Computed values

Formula, Space group, Case, Theory, Result
YSc2CuAl3Ge2, Amm2, "(010) surface, 11.8 Å film", vdW-DF, N(E) within ~0.2 eV of E_F 0.480 states/eV per atom
BiGaSr, Pnma, -, MACE-MPA-0 (machine-learned potential), bulk elastic modulus 32 GPa